| crystal | space group | system | functional | remark | change in work of separation per Ru solute atom vs. the undoped crystal, without surface relaxation [eV] | critical stress σc for rigid cleavage, estimated at the r²SCAN peak-stress opening [GPa] | relative change in cohesive strength vs. the pure crystal (estimated at the r2SCAN peak-stress separation) [%] |
|---|---|---|---|---|---|---|---|
| cubic Cu | No. 225 | cleavage along a (111) plane doped with Ru at Cu sites, 1 Ru per 2 primitive in-plane unit cells (planar density 9.04 × 10¹⁴ cm⁻²), electrically neutral cell, fracture plane between layers initially 2.06 Å apart | r2SCAN+rVV10 on r2SCAN geometries | not checked against measurements | 0.26 | 27.2 | 12.7 |
| cubic Ir | No. 225 | cleavage along a (111) plane doped with Ru at Ir sites, 1 Ru per 4 primitive in-plane unit cells (planar density 3.91 × 10¹⁴ cm⁻²), electrically neutral cell, fracture plane between layers initially 2.22 Å apart | PBEsol on rescaled r2SCAN geometries | not checked against measurements; may be of another magnetic state | 0.33 | 45.8 | 2.4 |